{"compound": "SrLaVO4", "space_group": "Cmcm", "method": "HSE06", "largest local magnetic moment (spin contribution) [μB]": 1.566}
{"compound": "GdP", "system": "slab model of the (001) surface, ~8 Å thick, outermost Gd replaced by La", "method": "WC", "largest local magnetic moment (spin contribution) [μB]": 6.952}
{"compound": "IrCo3Ni2(11-20) surface", "space_group": "P3m1", "system": "thickness t = 6.4 Å", "method": "HSE06", "remark": "doubtful: the run may have ended in a false, metastable or unconverged electronic or spin state", "largest local magnetic moment (spin contribution) [μB]": 2.203}
{"compound": "Rb2NaMnH6(11-20) surface", "space_group": "P-3m1", "system": "thickness t = 5.9 Å", "method": "HISS", "remark": "doubtful: the result may have an error that comes from the set-up or the analysis", "largest local magnetic moment (spin contribution) [μB]": 1.755}
{"compound": "Sr2UCu2S5", "space_group": "C2/m", "method": "r²SCAN", "largest local magnetic moment (spin contribution) [μB]": 2.081}
{"compound": "WMoVSe6", "system": "2D slab", "method": "BEEF-vdW", "largest local magnetic moment (spin contribution) [μB]": 0.765}
{"compound": "CsRbGd2Se4", "space_group": "P2/m", "method": "MS-PBEl", "largest local magnetic moment (spin contribution) [μB]": 6.836}
{"compound": "L12 VPd3", "system": "point defect Y_{Pd}, substituted fraction x = 1/24", "method": "HSE06", "largest local magnetic moment (spin contribution) [μB]": 2.035}
{"compound": "Rb2AuCl", "space_group": "R-3m", "system": "S substituting for Cl, 1 in 7", "method": "HSE06", "remark": "doubtful: two programs disagree under PBEsol", "largest local magnetic moment (spin contribution) [μB]": 0.873}
{"compound": "tetragonal rutile VO2(110) surface", "system": "thickness t = 12.8 Å", "method": "HSE06", "largest local magnetic moment (spin contribution) [μB]": 0.900}
{"compound": "M'-YTaO4", "system": "point defect In_{Ta}, substituted fraction x = 1/4", "method": "r²SCAN", "remark": "doubtful", "largest local magnetic moment (spin contribution) [μB]": 0.693}
{"compound": "TiV2Se6", "space_group": "C2/m", "system": "2D slab, 2-layer", "method": "HISS", "remark": "doubtful: the cells may be in different spin or electronic states, so their differences needn't come from the stated change", "largest local magnetic moment (spin contribution) [μB]": 1.827}
{"compound": "TlCrVI6(11-20) surface", "space_group": "P312", "system": "thickness t = 14.2 Å", "method": "LDA", "largest local magnetic moment (spin contribution) [μB]": 3.491}
{"compound": "LiMnF4(001) surface", "space_group": "P21/c", "system": "thickness t = 13.1 Å", "method": "r2SCAN+rVV10", "largest local magnetic moment (spin contribution) [μB]": 3.416}
{"compound": "NiGaO3", "system": "slab model of the (001) surface, t_film ≈ 9 Å, surface ∥ parent {0001}_hex", "method": "HSE06", "largest local magnetic moment (spin contribution) [μB]": 1.712}
{"compound": "BaTa2O6", "space_group": "C2/m", "system": "point defect W_{Ta}, substituted fraction x = 1/12", "method": "r²SCAN", "remark": "doubtful: two programs disagree under PBEsol", "largest local magnetic moment (spin contribution) [μB]": 0.416}